Simulation summary

MACE-MPA-0 (machine-learned potential) run on Ga2NiIr2Ti3Si in Amm2, orthorhombic finished: bulk modulus B = 148 GPa
HISS run on Bi3Ba in Pm-3m, cubic (remark: doubtful) finished: average vF = 8.047 10⁵ m/s
r2SCAN run on (110) CuPt3Mn surface in Cmcm, orthorhombic, film 7.6 angstroms in thickness (remark: not the ground state) finished: DOS within ~0.2 eV of EF = 0.627 states/eV per atom, spin polarisation of the electronic states near the Fermi level = 9.88 %, maximum atom-resolved spin moment = 4.331 μB
r2SCAN run on Mo2InRbO8 in P-3m1, trigonal, O-site F (1-fold site), 1/24 substitution finished: cell length a = 5.846 Å, length of lattice vector c = 7.625 Å, mean dopant–nearest-neighbour distance = 1.924 Å, ΔV_atom/V_atom = 0.471 %
PBEsol run on Hf2MgC in R3m, rhombohedral, C-site Si, 1/7 substitution finished: substitutional energy = 2.44 eV
PBEsol run on Ni4PdSc in F-43m, cubic finished: DOS within ~0.4 eV of EF = 1.294 states/eV per atom
HSEsol run on (100) Cs2TeCl4Br2 surface in I4/mmm, tetragonal, film 7.5 angstroms in thickness (remark: doubtful: it includes the strain energy of another functional's geometry) finished: surface formation energy = 0.08 J/m²
r2SCAN run on (110) Ni4HfMg3 surface in P4/mmm, tetragonal, film 8.7 angstroms in thickness finished: mean NN distance = 2.548 Å, slab thickness d between the centres of the outermost atoms = 6.902 Å, minimum interatomic distance = 2.497 Å